Computed values

In2O3 in the amorphous state, O atom (bonded to 4 In; 3.28 Å from the defect) at interstitial H (charge +1; as a hydroxyl; nearest metals In at 2.4 Å, In at 2.6 Å, In at 2.7 Å, In at 2.9 Å and In at 3.0 Å); HSE06 on r2SCAN geometries (remark: such values missed their lab check; a learned potential made the glass); quadrupole coupling C_Q of ¹⁷O 3.47 MHz
(001) face of silicon (2×1 structure, rest of the surface covered with H), band of the bend of SiH bonded to three Si (the higher in wavenumber of 2 such; one mode per cell) at the reacting site after the step BH3(g) → BH2* + H* (at neighbouring atoms of two dimers in one row (bare Si and bare Si)), simulation cell of 2.4 nm²; GGA-PBEsol (remark: the product may have lower forms); harmonic wavenumber 642 cm-1
Ge(001)-(2×1):H, reaction GeH3SiH3(g) + H* → GeH3* + SiH4(g) (exchange with a surface group; the two bonds swap partners) at a surface Sn atom next to Ge, surface supercell of 2.56 nm²; ωB97M-V//r2SCAN+rVV10 with a CCSD(T) cluster correction (remark: not checked against measurements); activation barrier (from the adsorbed state) 2.09 eV; transition-state energy (relative to the separated reactants) 1.63 eV; overall barrier (largest rise from any state to a later one, desorption included) 2.09 eV
a-InGaZnO4 obtained at a quenching rate of 270 K ps⁻¹, O atom (of those within 4 Å) whose 1s level changes most at an O vacancy (charge +2); LAK with a full core hole on r2SCAN geometries (remark: such values missed their lab check; a learned potential made the glass; some sites aren't minima in HSE06; some sites include a lasting rearrangement of the glass); shift of the onset of the O K-edge absorption (relative to the same atom without the defect, highest of 34 sites) 0.62 eV; scatter (1σ) of the shift of the onset of the O K-edge absorption (over 34 sites) 0.53 eV; shift of the onset of the O K-edge absorption (relative to the same atom without the defect, mean over the 4 sites where it's bonded to 2 In and 1 Ga) -0.62 eV; shift of the onset of the O K-edge absorption (relative to the same atom without the defect, mean over the 3 sites where it's bonded to 2 In and 2 Zn) 0.37 eV; shift of the onset of the O K-edge absorption (relative to the same atom without the defect, mean over the 6 sites where it's bonded to 1 In and 2 Ga) -0.16 eV; shift of the onset of the O K-edge absorption (relative to the same atom without the defect, mean over the 5 sites where it's bonded to 1 In, 1 Ga and 2 Zn) -0.14 eV
adsorbate-free Ge(001)-(2×1), reaction Si2Cl6(g) → Si2Cl5* + Cl* (dissociative adsorption; the two halves go to facing atoms of two dimer rows) at whichever two nearby dimer atoms give the lowest path (bare Ge and bare Ge), surface supercell of 2.56 nm²; RPBE//r2SCAN+rVV10 (remark: r2SCAN+rVV10 missed its lab check on barriers); activation barrier (from the start of the path) 0.31 eV; transition-state energy (relative to the separated reactants) 0.85 eV; reverse barrier 1.13 eV; overall barrier (largest rise from any state to a later one) 0.85 eV
CHC(O)CC(CH)O* dissociation into CHC(O)CCO* and CH* on Ir(100); r2SCAN+rVV10//rev-vdW-DF2 (remark: not checked against measurements); reaction energy (each species adsorbed separately) -0.24 eV
a-In-Zn-O (cation ratio In:Zn = 1:3), O atom (bonded to 1 In and 3 Zn; 3.03 Å from the defect) at an O vacancy with one H 3.2 Å away (charge -1; as H on metal; the missing O was bonded to 4 Zn; the metals nearest to the vacant site are Zn at 1.5 Å, Zn at 1.6 Å, Zn at 2.0 Å, Zn at 2.7 Å and Zn at 3.2 Å); r²SCAN (remark: such values missed their lab check; a learned potential made the glass; it may ionize in a larger cell; metals trap two of the electrons, and in HSE06 such forms are almost never as stable as charge +1); quadrupole coupling C_Q of ¹⁷O -2.50 MHz; field-gradient asymmetry η 0.16
bare bixbyite Sc2O3(111), reaction Sc(CF3COO)* + CF3COOH(g) → Sc(CF3COO)2* + H* (on O) at a top Sc atom (originally bonded to 5 O), 1.67 nm² cell; rev-vdW-DF2//r2SCAN+rVV10 (remark: not checked against measurements; a state may be metastable); reaction energy of the ligand's uptake -1.27 eV
the reaction SiFCH3* → CH3* + SiF* on Co/Si-terminated CoSi2(110); RPBE//rev-vdW-DF2 (remark: not checked against measurements); reaction energy (each species adsorbed separately) -0.11 eV
bilayer of a-Al2O3 on top of a-InGaZn4O7, Zn atom (bonded to 3 O at 2.00 to 2.05 Å and 1 Zn at 2.78 Å; 1.7 Å from the defect's centre; 1.4 Å into the amorphous InGaZn4O7 from the interface) at an O vacancy (charge 0; 2.2 Å into the amorphous InGaZn4O7 from the interface) in a stack; PBEsol ΔSCF on HSE06 geometries (remark: atoms' shifts narrowly missed their lab check; one small model of the interface); core-level Zn 2p binding-energy shift (relative to the same atom without the defect) 0.16 eV; initial-state part of the Zn 2p shift (relative to the same atom without the defect) 0.76 eV; final-state (screening) part of the Zn 2p shift (relative to the same atom without the defect) -0.60 eV
MgO in Fm-3m, Ga on Mg's site next to a vacancy of Mg, charge +1, spin 1, about C2v symmetry, nucleus: O with 6 Mg at 2.08 to 2.15 Å, 2.93 Å from the atom with the most spin, mean of 4 alike; r2SCAN on HSE06 geometries (remark: in a test radical the isotropic part was over 25% off the all-electron value); isotropic ¹⁷O hyperfine coupling a -2.11 MHz; axial ¹⁷O hyperfine coupling b (A∥ = a + 2b) -3.25 MHz
wurtzite GaN in P63mc, interstitial Rh, charge +2, spin 1/2, about Cs symmetry, nucleus: N with 4 Ga at 1.95 to 2.02 Å and 1 Rh at 2.41 Å, 2.41 Å from the atom with the most spin; DD-PBE0 on HSE06 geometries; isotropic ¹⁴N hyperfine coupling a 44.4 MHz; axial ¹⁴N hyperfine coupling b (A∥ = a + 2b) 6.88 MHz; quadrupole coupling eQVzz/h of ¹⁴N -0.70 MHz; net spin on the atom (in its Voronoi cell) 0.139 electrons
hydroxylated (-111) facet of m-HfO2 bearing 2.3 terminal and 2.3 bridging OH groups plus 2.3 adsorbed H2O per nm², surface O atom (bonded to H and Hf; accepting an H bond from N, donating an H bond to O; level with the adsorbate-free surface's top heavy atom) beside reacted Zr(NMe2)4 (turned into C8H26N4Zr (with H2 from the slab, on O)), coverage 0.76 × 10¹⁴ cm⁻²; r2SCAN ΔSCF on r2SCAN+rVV10 geometries (remark: its lab check passed, but had no case like this; other products may be lower); core-level O 1s binding energy (from the vacuum level of the adsorbate-free surface, calibrated to one measured line) 535.08 eV; core-level O 1s binding-energy shift (relative to the substrate's own line) 0.34 eV; initial-state part of the O 1s shift (relative to the substrate's own line) -0.56 eV; final-state (screening) part of the O 1s shift (relative to the substrate's own line) 0.90 eV
α-cristobalite SiO2(101) slab with 4.9 single Si–OH groups per square nanometer of surface, reaction Mg-O-H* + TiCl4 → Mg-O-TiCl3* + HCl (next cycle's ligand exchange; following O-H* + MgCp2 → O-Mg(C5H5)* + CpH and then O-Mg(C5H5)* + H2O → O-Mg(OH)* + CpH; the grafted Mg is bonded to two O and one OH of the surface), simulation cell of area 1.63 nm²; rev-vdW-DF2//r2SCAN+rVV10 (remark: not checked against measurements; the reference surface relaxed to a lower form; the starting fragment isn't quite the equation's); reaction energy (from the separated reactants to the separated products) -0.36 eV; reaction energy (from the separated reactants to the separated products, at the best site found) -0.45 eV; reaction energy (from the separated reactants to the adsorbed products, before desorption) -0.74 eV; desorption energy of the gaseous product 0.38 eV
loss of H⁺ from the neutral complex [Pb(C4H4O6)(H2O)] to give [Pb(C4H3O6)(H2O)]⁻ in water, ligand, in any protonation state: L-tartrate; ωB97M-V/SMD//B3LYP-D4 with no outer waters and a literature proton hydration energy (remark: this method missed its lab check; the method's mean absolute error on like measurements is 4.1 log units); pKa at 25 °C 7.3; standard Gibbs energy of reaction at 25 °C 41.5 kJ/mol
amorphous In-Zn oxide (In:Zn = 1:2), O atom (neighbours Zn at 2.01 Å (which has 4 O), Zn at 2.01 Å (4 O), Zn at 2.04 Å (4 O), In at 2.21 Å (6 O)), defect-free, quenched sample 7, 1 eV broadening, energy scale calibrated to ZnO's measured peak; r2SCAN with half a core hole (remark: not checked against measurements; a learned potential made the glass); peak cross-section of the O K-edge absorption (the only peak) 1.31 Mb